Computed values

formula	symmetry	theory	remark	result
GaInCu2O4	#10	GGA-PBEsol	doubtful	relative permittivity ε_r (electronic contribution, averaged over directions) 5.804; Tr(κ_L)/3 at 300 K 14.16 W/(m K); average κ_L at 300 K (isotopically pure) 14.35 W/(m K); zero-frequency electronic refractive index (directional average) 2.409
SnNiNb	#216	GGA-PBEsol	-	bulk modulus B_0 159 GPa